DFT results

Formula	Method	Energy relative to the P4/mmm (form 1) structure [meV/atom]
double perovskite strontium aluminum tantalate	r2SCAN	-50.29